Computed values

[HSE06] ZnSnS2 [Pmc2_1, orthorhombic] (remark: doubtful: it includes the strain energy of another functional's geometry): formation energy = -0.52 eV per atom
[LDA] Mg2Ni3In [R-3m, rhombohedral]: calculated band gap = 0.00 eV